DFT results

With PBEsol, for the best-conducting or the mean polarisation, we obtain for tetragonal SrMg₃Hg in P4/nmm (wavelength: 300, thickness: 10) a first plasmon energy Ep (best-conducting or mean polarisation) of 9.88 eV.

Calculations on NbOF3 in Cmcm with r2SCAN+rVV10 yield a heat of formation of -3.3 eV atom⁻¹.

With the Bethe-Salpeter equation (on r2SCAN's bands), we obtain for orthorhombic Ba₂TiS₄ in Pnma a Bethe-Salpeter binding energy Eb of the first singlet exciton of 0.414 eV, an energy separation from S1 to the first bright excitonic state of 5 meV, an energy of the first non-dark singlet exciton relative to the lowest singlet of 5 meV, a total oscillator strength of the lowest bright exciton of 0.39 per nm³, an oscillator strength of the first bright exciton along its strongest polarization direction of 1.2 per nm³ and a ΔEST of 233.7 meV.

With optB86b-vdW, we obtain for tetragonal Ag₂Sr₃O₄Cl₂ in I4/mmm a magnetization M of 0.0 μB per atom.

Calculations on orthorhombic SbSeI (antimony selenoiodide) in Pnma with r2SCAN+rVV10 yield a lightest principal electron mass of 0.20 m0, a largest principal value of the conduction-band effective mass tensor of 1.02 m0, an electron density-of-states effective mass of 1.03 m0, a splitting between the lowest and next conduction bands at the conduction band minimum of 0.11 eV, a smallest splitting between the lowest and next conduction bands near the conduction band minimum of 0.00 eV and a minimum eigenvalue of the hole effective-mass tensor of 0.92 m0.

With r2SCAN with independent particles and optB86b-vdW's gap, where absorption reaches 1 per μm, we obtain for orthorhombic Sb(NH₂)S in Immm (remark: by direct transitions alone, 0.03 eV above the indirect gap) an absorption onset (α = 1 μm⁻¹) of 0.42 eV.

With r2SCAN, we obtain for Lu5YNiCu3 in P4mm a heat of formation of -0.2 eV atom⁻¹.

Calculations on gamma-lithium phosphate with r2SCAN yield a magnetization M of 0.0 μB per atom.

With r2SCAN, we obtain for CsRb2LuF6 in P21/c a high-frequency relative permittivity of 2.08, a lowest zone-center optical phonon frequency of 21 cm^-1 and a maximum phonon frequency ω_max at Γ (with NAC) of 480 cm^-1.

With r2SCAN, we obtain for orthorhombic Y₃Rh₃Ga₈ in Immm a V/N of 18 Å³/atom.

With r2SCAN+D4, we obtain for orthorhombic Lu₂S₂BrCl in Pmm2 a magnetization M of 0.0 μB per atom.

Calculations on cubic PtGaAl in F4̄3m with PBE yield a magnetization M of 0.0 μB per atom.

With PBEsol, we obtain for hexagonal ZrCuSn in P6₃mc a resistivity ρ at 300 K of 49 μΩ-cm.

With anisotropic Eliashberg theory in PBEsol, we obtain for tetragonal Ba₂CuS₂Br₂ in I4/mmm a Tc obtained by solving the anisotropic Eliashberg equations of 0.0 K.

With r2SCAN, we obtain for orthorhombic SrLu₂S₄ in Pnma a heat of formation of -2.4 eV atom⁻¹.

Calculations on Ga(NH3)I3 in R3 with r2SCAN+D4 yield a density of 3.52 g/cm3 and a ΔE vs. competing phases of -22 meV/atom. When Ga(NH3)I3 (phase not stated) is measured, the density is 3.635 g/cm³ (powder, 298 K).